r2SCAN shifted to the HSE06 gap run on V2S3 (No. 11) finished: calculated absorption threshold measured from the band-gap energy = 0.19 eV, lowest photon energy with direct absorption coefficient α_dir ≥ 10 μm⁻¹ = 1.62 eV, α_direct at λ = 589 nm = 23 per μm, ideal solar cell efficiency for a 0.5 μm thick absorber with direct absorption only = 26.6 %
r2SCAN shifted to the HSE06 gap run on VLiN2 (No. 33) finished: calculated absorption threshold measured from the band-gap energy = 0.40 eV, lowest photon energy with direct absorption coefficient α_dir ≥ 10 μm⁻¹ = 2.74 eV, α_direct at λ = 589 nm = 0.00 per μm, ideal solar cell efficiency for a 0.5 μm thick absorber with direct absorption only = 7.4 %